First-principles data

When HfNbAlC in P-3m1, #164 is calculated with DFT-PBE (remark: doubtful: it includes the strain energy of another functional's geometry), the formation energy is -0.7 eV/atom.
When GeSi2 in Cm, #8 (under uniaxial strain of +0.8% in the [010] direction) is calculated with GFN1-xTB (tight binding) (remark: doubtful: the gap is so narrow that the bands may be inverted), the hole mass (harmonic mean over directions) is 0.379 m_e.
We ran MACE-MPA-0 (machine-learned potential) on t-ZrO2 and found that its energy relative to the P21/c structure is 40.25 meV/atom.
We ran PET-OMat-S (machine-learned potential) on Pb6SeS5 in C2/m, #12 (under biaxial strain of -0.75% in the (010) plane) and found that its volume is 27 Å³/atom.
We ran DFT-PBE on TiSi2O6 in C2, #5 (under biaxial strain of -1.5% in the (001) plane) and found that its lattice constant a is 9.331 Å, its lattice constant b is 4.977 Å, its lattice constant c is 5.785 Å, its density is 2.473 g/cm³, its mean distance to the nearest neighbour is 1.651 Å and its shortest distance from Ti to its first shell of neighbours is 1.813 Å.
When MgZnIn4O8 in F-43m, #216 is calculated with SevenNet-l3i5 (machine-learned potential), the volume is 13 Å³/atom.
When NaAgCl2 in P4/mmm, #123 (+2.4% biaxial strain in (110), no Poisson relaxation) is calculated with GW (G₀W₀@PBE), the calculated band gap is 3.0 eV.
We ran MACE-MPA-0 (machine-learned potential) on AlGaMgSe4 in R3m, #160 and found that its lowest optical phonon at the zone centre (negative if imaginary) is 35.62 cm⁻¹.